Simulation summary

According to DFT-PBEsol, F interstitial at the coincidence-site-lattice interface between RuAl(110) and N-terminated TiN(111) (1 solute per 1.64 nm², 13:21 surface unit cell match, twist angle 11.3°, TiN strain 1.7% and -1.2%) (remark: not checked against measurements; an idealized interface, with no sites tried inside the TiN; a lower, rearranged form isn't counted) has a lowest segregation energy relative to an interstitial site in bulk RuAl (negative = favored) of -1.87 eV.
According to DFT-r2SCAN, interstitial B at a Σ9 (221)[1-10] symmetric tilt grain boundary in CsCl-prototype RuAl (lowest-energy interstitial site, one solute atom per 0.80 nm²) (remark: not checked against measurements) has a segregation energy referenced to an interstitial site in bulk RuAl (negative values favor segregation) of -1.78 eV.